{"formula": "Al6C3As2", "sg": "R-3m", "xc": "PBE+D3(BJ)", "density of states within about 0.4 eV of the Fermi level [states/eV per atom]": 0.134}
{"formula": "ZrCuAl4", "sg": "Cmme", "xc": "r²SCAN+SOC", "density of states within about 0.4 eV of the Fermi level [states/eV per atom]": 0.513}
{"formula": "Bi4SeS", "sg": "P-3m1", "xc": "DFT-LDA", "density of states within about 0.4 eV of the Fermi level [states/eV per atom]": 0.425}
{"formula": "ZrTi2SnS8", "sg": "C2/m", "case": "uniaxially strained by +1.5% along [100]", "xc": "PBE+D3(BJ)", "density of states within about 0.4 eV of the Fermi level [states/eV per atom]": 0.150, "energy relative to the unstrained cell [meV/atom]": 0.367, "uniaxial stress, positive in tension [GPa]": 0.512}
{"formula": "CoAuAs2S2", "sg": "P21", "case": "+3% biaxial strain in the (010) plane", "xc": "GGA-PBE", "density of states within about 0.4 eV of the Fermi level [states/eV per atom]": 0.551, "energy relative to the unstrained cell [meV/atom]": 16.59, "mean in-plane stress, positive in tension [GPa]": 4.857}
{"formula": "Zn5Sn7", "sg": "I4mm", "xc": "vdW-DF", "density of states within about 0.4 eV of the Fermi level [states/eV per atom]": 0.462}
{"formula": "Cu15Al4", "sg": "P4/mmm", "case": "biaxially strained by -1% in the (001) plane", "xc": "GGA-PBE", "density of states within about 0.4 eV of the Fermi level [states/eV per atom]": 0.314, "energy relative to the unstrained cell [meV/atom]": 1.178, "mean in-plane stress, positive in tension [GPa]": -1.540}
{"formula": "Pb9Si7", "sg": "Cm", "case": "with the lattice vectors of Sn9Si7", "xc": "r²SCAN", "density of states within about 0.4 eV of the Fermi level [states/eV per atom]": 0.435}